Simulation summary

tetragonal ZrO<sub>2</sub>:Ge (P42/nmc, Ge at 6.25% of cations), epitaxial constraint: polar phase (111), biaxial strain -2%, orientation of lowest energy for this phase, 1 SQS, Zr<sub>30</sub>Ge<sub>2</sub>O<sub>64</sub>
functional: r²SCAN+rVV10
Bader charge of Ge (average): 2.50 e
Bader charge of Zr (average): 2.69 e
Bader charge of O (average): -1.34 e